Computed values

Formula  Space group  System  Functional  Result
wurtzite InN  P63mc  -  PBE  lowest optical phonon at the zone centre (negative if imaginary) 84.27 cm⁻¹
AcCl3  P63/m  on the lattice of AcBr3  r²SCAN  lowest optical phonon at the zone centre (negative if imaginary) 51.80 cm⁻¹; mean electronic relative permittivity 2.916; long-wavelength refractive index (mean over directions) 1.708; birefringence (extraordinary less ordinary index) 0.083
SrMn2O3  Cmmm  -  CHGNet 0.3.0 (machine-learned potential)  lowest optical phonon at the zone centre (negative if imaginary) -87.79 cm⁻¹
YAlN2  Pmmn  -  MACE-MPA-0 (machine-learned potential)  lowest optical phonon at the zone centre (negative if imaginary) -314.8 cm⁻¹
Sn2SeH2  C2/m  -  rev-vdW-DF2  lowest optical phonon at the zone centre (negative if imaginary) 30.44 cm⁻¹
HfZr3O8  Pmm2  +0.8% biaxial strain in the (100) plane  PET-MAD-S 1.6+D3(BJ) (machine-learned potential)  lowest optical phonon at the zone centre (negative if imaginary) 29.79 cm⁻¹
Cd2SeTe  P3m1  +0.8% biaxial strain in the (0001) plane  PBEsol  lowest optical phonon at the zone centre (negative if imaginary) 29.50 cm⁻¹
CoNiTi2O6  R3  -  MACE-MPA-0 (machine-learned potential)  lowest optical phonon at the zone centre (negative if imaginary) 129.5 cm⁻¹
Hf3TiO8  Amm2  -  PBEsol  lowest optical phonon at the zone centre (negative if imaginary) -149.3 cm⁻¹; mean electronic relative permittivity 5.862
TiFe6Si6  P6/mmm  -  PET-OMat-S (machine-learned potential)  lowest optical phonon at the zone centre (negative if imaginary) 141.0 cm⁻¹
Ge9Si  R3m  -  PET-MAD-S 1.6 (machine-learned potential)  lowest optical phonon at the zone centre (negative if imaginary) 43.85 cm⁻¹
PbCdSSe  P4/mmm  -  PET-OMat-S (machine-learned potential)  lowest optical phonon at the zone centre (negative if imaginary) -73.65 cm⁻¹